Calculated properties

| Compound | Case | Functional | Remark | Log10 of the uptake rate on TiN(100) over that on SiO2 (250 °C) | Log10 of the uptake rate on TiN(100) over that on SiO2 (400 °C) | Log10 of the uptake rate on TiN(100) over that on SiO2 (550 °C) |
|---|---|---|---|---|---|---|
| bare (100) face of TiN vs. amorphous SiO<sub>2</sub> with 4.1 OH per nm² | initial uptake of MoOF4 after the inhibitor aniline (100 Pa; a full layer wherever it stays), partial pressure of the precursor: 10 Pa | transition-state theory on optB88-vdW//r²SCAN+rVV10 (no better than guessing on published processes) | r2SCAN+rVV10 missed its lab check on sticking probabilities; first steps on ideal surfaces, not a film's selectivity; one patch of a glass that a learned potential made; the slab has a lower form; this approach missed its lab check on selectivity; uptake on TiN(100) is rough | -9.3 | -7.4 | -5.9 |